Computed values

HSE06 gives Zn incorporated on the Cd sublattice (Zn$_\text{Cd}$) (site 1 of 4) in rhombohedral Cd$_6$S$_5$Se [R3] (1/12 substitution) a calculated maximum bandgap in the neighbourhood of the Fermi energy of 2.119 eV and a calculated E$_{LUMO}$ − E$_{HOMO}$ of 2.119 eV.
HISS gives hexagonal Ba$_2$Pt$_3$Zn$_6$ [P-62m] a DOS within ~0.4 eV of E$_F$ of 0.322 states/eV per atom.
r2SCAN gives Zr incorporated on the Hf sublattice (Zr$_\text{Hf}$) in tetragonal MgHfBi [I4/mmm] (1/10 substitution) a ΔE$_{sub}$ of -0.38 eV.
PBEsol predicts that tetragonal MgMoIr$_2$ [P4/mmm] has a DOS within ~0.4 eV of E$_F$ of 0.591 states/eV per atom.
MACE-MPA-0 (machine-learned potential) predicts that O incorporated on the C sublattice (O$_\text{C}$) in alpha-titanium aluminum carbide 312 (1/16 substitution) has a ΔE$_{sub}$ of -3.23 eV.
PBEsol predicts that Ni incorporated on the Pt sublattice (Ni$_\text{Pt}$) (site 2 of 4) in tetragonal Sc$_2$NbPt$_9$ [P4/mmm] (1/18 substitution) has a DOS within ~0.4 eV of E$_F$ of 0.427 states/eV per atom.
HSEsol predicts that WNbV2C3 [Cm] has a DOS within ~0.4 eV of E$_F$ of 0.410 states/eV per atom.
PBEsol gives Si substituting for Pt in PtIn2 [Fm-3m] (12.5% Si) a DOS within ~0.4 eV of E$_F$ of 0.367 states/eV per atom.
r2SCAN gives Sb incorporated on the Te sublattice (Sb$_\text{Te}$) (site 2 of 2) in hexagonal zirconium ditelluride (ZrTe$_2$) [P6$_3$mc] (1/16 substitution) (remark: doubtful: it includes the strain energy of another functional's geometry) a ΔE$_{sub}$ of 1.53 eV.
PBEsol+DMFT gives Ta incorporated on the Ti sublattice (Ta$_\text{Ti}$) in NiAs-type titanium monosulfide (1/18 substitution) a long-time d-shell moment in the paramagnet (maximum over sites) of 0.205 Bohr magnetons and a largest instantaneous d-shell moment m$_{inst}$ of 1.623 Bohr magnetons.
r2SCAN gives Fe2Pd6Au [Fmmm] a DOS within ~0.2 eV of E$_F$ of 0.603 states/eV per atom, a spin polarisation in the vicinity of the Fermi level of -55.38 % and a maximum site-projected spin moment of 3.479 Bohr magnetons.
RPA@r²SCAN predicts that cubic ordered Ta$_{0.25}$Nb$_{0.75}$B [Pm-3m] has an E$_f$ of -0.65 eV atom⁻¹.
HSE06 gives monoclinic ordered In$_{0.125}$Al$_{0.875}$P$_{0.25}$As$_{0.75}$ [Pm] a calculated maximum bandgap in the neighbourhood of the Fermi energy of 2.094 eV and a calculated E$_{LUMO}$ − E$_{HOMO}$ of 2.094 eV.
r²SCAN+D3(BJ) predicts that the (101) surface of Ta2Ge [I4/mcm] (6.0 Å film) has a DOS within ~0.2 eV of E$_F$ of 0.858 states/eV per atom.
HSE06 gives neutral Ag on the P site (Ag$_\text{P}$) in tetragonal NaAg$_2$PS$_4$ [I-42m] (32-site supercell) a calculated maximum bandgap in the neighbourhood of the Fermi energy of 1.579 eV and a calculated E$_{LUMO}$ − E$_{HOMO}$ of 0.000 eV.
r2SCAN gives tetragonal Ti$_3$Co$_2$ [P4/mmm] (remark: doubtful: two programs disagree under PBEsol) a DOS within ~0.2 eV of E$_F$ of 0.746 states/eV per atom.